DFT results

Formula  Method  Remark  Adatom binding energy relative to the free atom (negative = bound) [eV]
single tungsten adatom on copper (111) subjected to 1.5% in-plane biaxial compression  GGA-PBEsol  the same calculation in r2SCAN+rVV10 missed its lab check on metal adatoms  -3.553
a single Mo adatom on Rh(111) under 3% of biaxial tension  r2SCAN+rVV10  this method missed its lab check on metal adatoms; the slab's magnetism may be an artefact  -4.854
single Ir atom adsorbed on Si(111) with a monolayer of F (one atop each top-layer Si atom)  r2SCAN+rVV10  this method missed its lab check on metal adatoms; it lies within the top layers, so is no ordinary adatom; may depend on the cell and k-mesh; an idealized termination  -5.928
isolated W adatom on W(110) with 0.25 ML of Cu substituted into the surface layer  r2SCAN+rVV10  this method missed its lab check on metal adatoms; the added element's arrangement is assumed  -6.848
adsorbed N monomer on graphene  r2SCAN+rVV10  not checked against measurements  -0.412
a single Cu adatom on two layers of pseudomorphic Nb on Ta(110)  GGA-PBEsol  the same calculation in r2SCAN+rVV10 missed its lab check on metal adatoms; the added element's arrangement is assumed  -3.734
individual Mn atom on the (111) surface of Al  r2SCAN+rVV10  this method missed its lab check on metal adatoms  -2.138
single Co adatom supported on a WSe2 monolayer sheet  HSE06+D3(BJ)//r2SCAN+rVV10  the same calculation in r2SCAN+rVV10 missed its lab check on metal adatoms  -0.873
isolated Ru atom adsorbed on Mo(110) covered by two pseudomorphic Nb overlayers  RPBE  the same calculation in r2SCAN+rVV10 missed its lab check on metal adatoms; the added element's arrangement is assumed  -5.501
a single Cu adatom on Ru(0001) with Cr in a quarter of its top layer  RPBE  the same calculation in r2SCAN+rVV10 missed its lab check on metal adatoms; the added element's arrangement is assumed  -2.834
a single Si adatom on monolayer MoS2  HSE06+D3(BJ)//r2SCAN+rVV10  not checked against measurements; functionals disagree on its spin  -1.662
lone Ir adatom on Ti-terminated TiN(111) with nothing else adsorbed  r2SCAN+rVV10  this method missed its lab check on metal adatoms; the program warned about an electronic state; the slab's magnetism may be an artefact  -7.864
a single Cu adatom on 4H-SiC(0001), with one H on each top Si atom  rev-vdW-DF2  the same calculation in r2SCAN+rVV10 missed its lab check on metal adatoms  -0.505
a single Ir adatom on Ir(111) with In in a quarter of its top layer  RPBE  the same calculation in r2SCAN+rVV10 missed its lab check on metal adatoms; the added element's arrangement is assumed  -4.728
individual Cu atom on the (111) surface of Ag  GGA-PBEsol  the same calculation in r2SCAN+rVV10 missed its lab check on metal adatoms  -2.755
a single Ni adatom on Ni(110)  RPBE  the same calculation in r2SCAN+rVV10 missed its lab check on metal adatoms  -3.743
isolated Ir adatom on the bare InAs(110) surface  r2SCAN+rVV10  this method missed its lab check on metal adatoms; the adatom is metastable, as it's lower once it enters or rearranges the surface; it lies within the top layers, so is no ordinary adatom  -4.914
single Ru adatom on Co(0001) with Si in a quarter of its top layer  RPBE  the same calculation in r2SCAN+rVV10 missed its lab check on metal adatoms; the added element's arrangement is assumed  -4.173
single Rh adatom on bare C54-TiSi2(001)  rev-vdW-DF2  the same calculation in r2SCAN+rVV10 missed its lab check on metal adatoms; the adatom is metastable, as it's lower once it enters or rearranges the surface; the thin slab distorts; the surface is metastable, as it has a lower form  -6.639
Hf/Hf(0001), single adatom  r2SCAN+rVV10  this method missed its lab check on metal adatoms; the slab's magnetism may be an artefact  -5.187
one Al adatom on a bare (010)-oriented NiSi surface (Pnma cell with its shortest axis along b)  rev-vdW-DF2  the same calculation in r2SCAN+rVV10 missed its lab check on metal adatoms; the thin slab distorts; the surface is metastable, as it has a lower form  -4.076
adsorbed Ag monomer on the clean (001) surface of beta-Mo2N  r2SCAN+rVV10  this method missed its lab check on metal adatoms; the slab's magnetism may be an artefact  -2.832
individual Cl atom on the (111) surface of Pt  RPBE  not checked against measurements  -2.301
isolated Si adatom on the bare GaN(10-10) surface  HSE06+D3(BJ)//r2SCAN+rVV10  not checked against measurements; the adatom is metastable, as it's lower once it enters or rearranges the surface  -3.699
individual Ru atom on the (0001) surface of Os  RPBE  the same calculation in r2SCAN+rVV10 missed its lab check on metal adatoms; functionals disagree on its spin  -5.166
a single Ir adatom on bare InP(110)  rev-vdW-DF2  the same calculation in r2SCAN+rVV10 missed its lab check on metal adatoms; the adatom is metastable, as it's lower once it enters or rearranges the surface; it lies within the top layers, so is no ordinary adatom  -5.483